Computed values

PBEsol ΔSCF on r2SCAN+rVV10 geometries run on hydroxylated (-111) surface of monoclinic HfO2 with 2.3 terminal and 2.3 bridging OH groups per nm², surface O atom (bonded to H and Hf, and to Si of the adsorbate; donating an H bond to O; 0.1 Å below the adsorbate-free surface's top heavy atom) beside intact adsorbed Si2Cl6, adsorbed at an areal density of 0.76/nm² (remark: its lab check passed, but had no case like this; partly dissociated, with a bond stretched by over 18%; at best metastable, as a reacted form is lower) finished: core-level O 1s binding energy (from the vacuum level of the adsorbate-free surface, calibrated to one measured line) = 536.84 eV, core-level O 1s binding-energy shift (relative to the substrate's own line) = 1.49 eV
r2SCAN ΔSCF on r2SCAN+rVV10 geometries run on α-cristobalite SiO2(101) with 4.9 Q³ silanols/nm², O atom (in Cl3H2Hf2O3; bonded to H and Hf; accepting an H bond from O) of the adsorbed product of the step Hf-O-H* + HfCl4 → Hf-O-HfCl3* + HCl (earlier: HfCl4 binds at O-H and loses Cl as HCl, then H2O replaces the grafted group's Cl with OH, releasing HCl (three times)), adsorbed at an areal density of 0.61/nm² (remark: its lab check passed, but had no case like this; the product may have lower forms) finished: core-level O 1s binding energy (from the vacuum level of the adsorbate-free surface, calibrated to one measured line) = 538.17 eV, core-level O 1s binding-energy shift (relative to the substrate's own line) = 0.20 eV, initial-state part of the O 1s shift (relative to the substrate's own line) = 0.26 eV, final-state (screening) part of the O 1s shift (relative to the substrate's own line) = -0.06 eV
PBEsol ΔSCF on r2SCAN+rVV10 geometries run on adsorbate-free Mo(110), O atom (in C5MoO5; bonded to C; one of 2 alike) of the adsorbed product of the step Mo(CO)6 → Mo(CO)5* + CO*, adsorbed at an areal density of 0.89/nm² (remark: its lab check passed, but had no case like this; the product may have lower forms) finished: core-level O 1s binding energy (from the Fermi level, calibrated to one measured line) = 532.42 eV
r2SCAN ΔSCF on r2SCAN+rVV10 geometries run on amorphous Al2O3 with 7.2 OH groups/nm², surface O atom (bonded to Al, and to Si of the adsorbate; 0.1 Å below the adsorbate-free surface's top heavy atom) beside the adsorbed product of the step O-H* + SiMe3(NMe2) → O-SiMe3* + HNMe2, adsorbed at an areal density of 0.90/nm² (remark: its lab check passed, but had no case like this; one small patch, and a learned potential made the glass; the surface is metastable, as it has a lower form; the product may have lower forms) finished: core-level O 1s binding energy (from the vacuum level of the adsorbate-free surface, calibrated to one measured line) = 535.42 eV, core-level O 1s binding-energy shift (relative to the substrate's own line) = -0.61 eV, initial-state part of the O 1s shift (relative to the substrate's own line) = -0.98 eV, final-state (screening) part of the O 1s shift (relative to the substrate's own line) = 0.37 eV
r2SCAN ΔSCF on r2SCAN+rVV10 geometries run on clean amorphous InGaZnO4 surface, surface O atom (bonded to 3 Zn, and to Ga of the adsorbate; 1.7 Å below the adsorbate-free surface's top heavy atom) beside reacted GaEt3 (split into C4H10Ga (on O) and C2H5 (on Ga)), adsorbed at an areal density of 0.86/nm² (remark: its lab check passed, but had no case like this; one small patch, and a learned potential made the glass; other products may be lower) finished: core-level O 1s binding energy (from the vacuum level of the adsorbate-free surface, calibrated to one measured line) = 536.03 eV, core-level O 1s binding-energy shift (relative to the substrate's own line) = -0.01 eV, initial-state part of the O 1s shift (relative to the substrate's own line) = 0.00 eV, final-state (screening) part of the O 1s shift (relative to the substrate's own line) = -0.01 eV
RPBE ΔSCF on r2SCAN+rVV10 geometries run on adsorbate-free Ru(0001), O atom (in CH3O2S; bonded to S, and to Ru of the surface; one of 2 alike) of reacted MeSO3H (split into CH3O2S (on Ru) and OH (on Ru)), adsorbed at an areal density of 0.99/nm² (remark: its lab check passed, but had no case like this; other products may be lower) finished: core-level O 1s binding energy (from the Fermi level, calibrated to one measured line) = 530.92 eV
r2SCAN ΔSCF run on amorphous Al2O3 film with TiN(001) top and bottom electrodes and 5.2 × 10¹⁴ cm⁻² of extra oxygen, O atom (bonded to 1 Al at 1.81 Å and 2 Ti at 1.88 to 1.97 Å; 3.0 Å from the defect's centre; 1.8 Å into the amorphous Al2O3 from the electrode's outer plane) at interstitial O (2.1 Å into the amorphous Al2O3 from the electrode's outer plane) in a stack (remark: atoms' shifts narrowly missed their lab check; one small model of the interface; the stack has a lower, rebuilt form; includes a wider rearrangement of the stack; atoms move off their sites; the oxide's binding energies are probably too high) finished: core-level O 1s binding energy (from the Fermi level, calibrated to one measured line) = 530.24 eV